DFT results

[DFT-r2SCAN] moly disilicide in I4/mmm, no. 139, C11b structure, uniaxial compression along [001], all other stress components relaxed (remark: past the first instability in r2SCAN): Mo-Si bond length (most elongated or least shortened bond) under a compressive strain of 18% = 2.614 angstrom, Mo-Si bond length (most elongated or least shortened bond) under a compressive strain of 20% = 2.622 angstrom, Mo-Si bond length (most elongated or least shortened bond) under a compressive strain of 22% = 2.631 angstrom, Mo-Si bond length (most elongated or least shortened bond) under a compressive strain of 24% = 2.638 angstrom, Mo-Si bond length (most elongated or least shortened bond) under a compressive strain of 26% = 2.648 angstrom, Mo-Si bond length (most elongated or least shortened bond) under a compressive strain of 28% = 2.660 angstrom